Simulation summary

- ε-ZrH<sub>2</sub> in I4/mmm, under an applied pressure of 8 GPa: DFT (r2SCAN) electronic density of states near the Fermi level (within about 0.2 eV) 0.172 states/eV per atom
- LaNiBN in P4/nmm, +1.6% biaxial strain parallel to (110): DFT (r2SCAN) electronic density of states near the Fermi level (within about 0.2 eV) 0.444 states/eV per atom, strain energy 5.775 meV atom⁻¹, average in-plane normal stress (+ tensile, − compressive) 4.385 GPa
- MnRuCo<sub>2</sub>Pb<sub>2</sub> in P-3m1, +1.5% strain along the [1-100] axis, no transverse cell relaxation: DFT-PBEsol electronic density of states near the Fermi level (within about 0.2 eV) 0.593 states/eV per atom, spin polarization near the Fermi level 18.54 %, largest local spin magnetic moment μ<sub>spin</sub> 3.526 μB
- SbBP<sub>2</sub> in P3m1: DFT-PBEsol electronic density of states near the Fermi level (within about 0.2 eV) 0.388 states/eV per atom, ⟨v<sub>F</sub>⟩ 7.380 10⁵ m/s